First-principles data

formula & space group & case & method & remark & result \\
\hline
β-Si$_3$N$_4$ & - & Bi$_{Si}$, site fraction 1/12 & DFT-PBE & doubtful & net spin moment of the cell 0.499 μB; largest spin moment on one atom 0.095 μB \\
Co3Si2 & P-6m2 & - & DFT (LDA) & - & net magnetic moment 0.2 μB per atom \\